Formula, Symmetry, System, Method, Remark, Energy of substitution [eV]
In2Ga2BAs5, I-4m2, "Bi substituting for As (next to 4 Ga), 1 in 25", HSE, doubtful: it includes the strain energy of another functional's geometry, 1.4
cubic Zr₃Zn₃N, Fd3̄m, "Zr-site Hf (Hf_Zr), substituted fraction x = 1/12", HSE, -, 0.2
orthorhombic Cd₂SSe, Pmm2, "Cd-site In (In_Cd) (site 5 of 6), substituted fraction x = 1/16", GGA-PBEsol, -, 0.7
trigonal Zr₆CoSi₂, P31m, "Co-site Pt (Pt_Co), substituted fraction x = 1/6", r2SCAN+rVV10, -, -1.7
NiAs-type TiSe, -, "Ti-site Ni (Ni_Ti), substituted fraction x = 1/18", AM05, doubtful: it includes the strain energy of another functional's geometry, 2.3
Zr2GaSb3, P-4m2, "Sn substituting for Ga, 1 in 4", GGA-PBEsol, -, 0.3
orthorhombic Sr₈MgIn₂, Immm, "In-site Al (Al_In), substituted fraction x = 1/6", GGA-PBEsol, -, 0.8
rhombohedral CdZn₃SeTe₃, R3m, "Cd-site In (In_Cd), substituted fraction x = 1/4", BEEF-vdW, -, 0.9